Computed values

optB88-vdW//rev-vdW-DF2 run on Ni(CH₂CHCH₂)₂* → Ni(CH₂CHCH₂)* + CH₂CHCH₂* step on a mixed Ni/Si-terminated NiSi(111) slab carrying 2.6 co-adsorbed H per nm², simulation cell of 1.16 nm² in the surface plane (remark: the same calculation in rev-vdW-DF2 missed its lab check on clean surfaces' barriers; the layer rearranges into a higher form than its reference, and a lower one may exist) finished: activation barrier from the adsorbed reactant = 0.57 eV, energy of the transition state relative to the gas-phase reactant = -1.78 eV, energy of the transition state less that on the clean surface, both relative to the gas = 0.80 eV
r2SCAN+rVV10//rev-vdW-DF2 run on Ru(acac)2(CO)₂* → Ru(CH₃C(O)CHC(CH₂)O)(acac)(CO)₂* + H* step on Ru(101̄5) with 5.9 CO per 100 Å² preadsorbed, 1.69 nm² cell, acac: acetylacetonate (remark: the same calculation in rev-vdW-DF2 missed its lab check on clean surfaces' barriers) finished: activation barrier from the adsorbed reactant = 0.71 eV
optB88-vdW//rev-vdW-DF2 run on elementary step CCHCHCCHC* → CCHCHC* + CHC* on RuAl(110) with mixed Al/Ru termination (remark: the same calculation in rev-vdW-DF2 missed its lab check) finished: activation barrier from the adsorbed reactant = 1.12 eV
optB88-vdW//rev-vdW-DF2 run on elementary step H₂O₂* → OOH* + H* on PF₃-covered Rh(111) with 3.0 preadsorbed PF₃ per nm², simulation cell of 1.01 nm² in the surface plane (remark: the same calculation in rev-vdW-DF2 missed its lab check on clean surfaces' barriers; only an estimate, as no saddle converged; further bonds break past the saddle) finished: activation barrier from the adsorbed reactant = 0.50 eV
rev-vdW-DF2 run on the reaction HCHO* → HCO* + H* on Ir(111) precovered with 7.8 Cl per nm², 1.03 nm² cell (remark: this method missed its lab check on clean surfaces' barriers; the layer rearranges into a higher form than its reference, and a lower one may exist; an adsorbed state may be short-lived; the search may have missed a lower arrangement of the layer) finished: activation barrier from the adsorbed reactant = 0.35 eV
rev-vdW-DF2 run on CH₃CH₂CH* dissociating to CH₃CH₂C* + H* on Al/Cu-terminated θ-CuAl₂(101) (remark: this method missed its lab check) finished: activation barrier from the adsorbed reactant = 1.15 eV
r2SCAN+rVV10//rev-vdW-DF2 run on reaction MoO2(acac)2* → MoO2(CH3C(O)CHC(CH2)O)(acac)* + H* on Mo(321) precovered with 5.4 CH3 per nm², 1.67 nm² cell, acac: acetylacetonate (remark: the same calculation in rev-vdW-DF2 missed its lab check on clean surfaces' barriers; the layer rearranges into a higher form than its reference, and a lower one may exist; a stray imaginary mode, so a lower structure may lie near; the search may have missed a lower arrangement of the layer) finished: activation barrier from the adsorbed reactant = 0.68 eV
RPBE//rev-vdW-DF2 run on CH₃NH(a) → CH₃(a) + NH(a) at the Al-terminated Ni₂Al₃(101̄1) surface finished: activation barrier from the adsorbed reactant = 2.33 eV
r2SCAN+rVV10//rev-vdW-DF2 run on the reaction Ni(CH2CHCH2)(Cp)* → Ni(CH2CHCH)(Cp)* + H* on Al/Ni-terminated NiAl(110) precovered with 10.7 H per nm², 0.94 nm² cell (remark: the same calculation in rev-vdW-DF2 missed its lab check on clean surfaces' barriers; the barrier may be too high, as the path starts above the reactants' lowest state) finished: activation barrier from the adsorbed reactant = 1.32 eV, energy of the transition state relative to the gas-phase reactant = 0.71 eV, energy of the transition state less that on the clean surface, both relative to the gas = 0.48 eV
rev-vdW-DF2 run on reaction Mo((CH3)3CN)2(N(CH3)2)2* → Mo(CH3C(CH2)(CH3)N)((CH3)3CN)(N(CH3)2)2* + H* on Si-terminated tetragonal MoSi2(112) precovered with 4.8 CH3 per nm², simulation cell of 1.65 nm² in the surface plane (remark: this method missed its lab check on clean surfaces' barriers; the surface itself rearranges; the layer rearranges into a higher form than its reference, and a lower one may exist) finished: activation barrier from the adsorbed reactant = 2.57 eV, energy of the transition state relative to the gas-phase reactant = 1.99 eV
RPBE//rev-vdW-DF2 run on elementary step AlH₂Br* → AlH₂* + Br* on D0₂₃-type ZrAl₃(110) with Al termination finished: activation barrier from the adsorbed reactant = 0.28 eV, energy of the transition state relative to the gas-phase reactant = -1.44 eV
RPBE//rev-vdW-DF2 run on decomposition of surface-bound SiH₃N(CH₃)₂ to surface-bound SiH₂N(CH₃)₂ and H on Si-terminated MnP-type RhSi(011) (b < a < c) bearing a Cl precoverage of 7.6 per nm², simulation cell of 1.58 nm² in the surface plane (remark: the layer rearranges into a higher form than its reference, and a lower one may exist; the reactant is unbound in this method, so this means little) finished: activation barrier from the adsorbed reactant = 0.05 eV
rev-vdW-DF2 run on CH₂NCH* dissociation to CHNCH* + H* at the (111) surface of platinum (remark: this method missed its lab check) finished: activation barrier from the adsorbed reactant = 0.83 eV
optB88-vdW//rev-vdW-DF2 run on elementary step SiCl₂OCH(CH₃)₂* → CH₃CH(CH₃)O* + SiCl₂* on Ti₅Si₃(0001) with mixed Si/Ti termination (remark: the same calculation in rev-vdW-DF2 missed its lab check; the program warned about an electronic state; the barrier may be too low, as DFT didn't follow the whole path) finished: activation barrier from the adsorbed reactant = 0.91 eV
rev-vdW-DF2 run on reaction cyclo[C(CCH2)CCHCHCH]* → cyclo[CCCHCHCH]* + CH2C* on Co/Si-terminated CoSi2(110) (remark: this method missed its lab check; the barrier may be too low, as DFT didn't follow the whole path) finished: activation barrier from the adsorbed reactant = 1.80 eV
RPBE//rev-vdW-DF2 run on reaction Hf(MeCp)2(CH3)* → Hf(MeCp)(CH3)* + (MeCp)* on Si-terminated HfSi(210) (axes b < c < a) finished: activation barrier from the adsorbed reactant = 0.30 eV
rev-vdW-DF2 run on dissociation of adsorbed SiH₃N(CH₃)₂ into adsorbed N(CH₃)₂ and SiH₃ on the Co/Si-terminated CoSi(100) surface bearing 1.3 N,N'-diisopropylacetamidinate (iPr-amd) per nm², 1.56 nm² cell, iPr-amd: N,N'-diisopropylacetamidinate (remark: this method missed its lab check on clean surfaces' barriers; it may split as it lands; the program warned about an electronic state; only an estimate, as no saddle converged) finished: activation barrier from the adsorbed reactant = 1.13 eV
rev-vdW-DF2 run on decomposition of AlH(CH₃)₂* to AlH(CH₃)* + CH₃* on CH₂CHCH₂-covered Al/Ir-terminated IrAl(110) at 2.9 CH₂CHCH₂/nm², simulation cell of 1.02 nm² in the surface plane (remark: this method missed its lab check on clean surfaces' barriers; the barrier may be far too high, as the path may not begin at the reactant's lowest pose) finished: activation barrier from the adsorbed reactant = 1.18 eV, energy of the transition state relative to the gas-phase reactant = -1.67 eV, energy of the transition state less that on the clean surface, both relative to the gas = 0.82 eV
rev-vdW-DF2 run on the reaction Ta(NH3)Cp(CO)3* → Ta(NH3)Cp(CO)2* + CO* on N-terminated ε-TaN(10-11) (remark: this method missed its lab check; the barrier may be too low, as DFT didn't follow the whole path) finished: activation barrier from the adsorbed reactant = 0.42 eV
RPBE//rev-vdW-DF2 run on decomposition of TiI₄* into TiI₃* and I* over Si-terminated C54 TiSi₂(111) with CH₃ preadsorbed at 8.8 × 10¹⁴ cm⁻², simulation cell of 1.36 nm² in the surface plane (remark: the surface itself rearranges; the layer rearranges into a higher form than its reference, and a lower one may exist; may include a further rebuilding of the surface; the reactant is unbound in this method, so this means little) finished: activation barrier from the adsorbed reactant = 2.22 eV